Calculated properties

* single Zr adatom at a close-packed step on the Al(100) surface: r2SCAN+rVV10 (remark: this method missed its lab check on barriers; the adatom is metastable, as it's lower once it enters or rearranges the surface; it may sink or react before it hops) hopping barrier along the step's foot 0.225 eV, barrier for descending the step by a hop, from its upper edge 1.755 eV, barrier for descending the step by exchange, from its upper edge 0.136 eV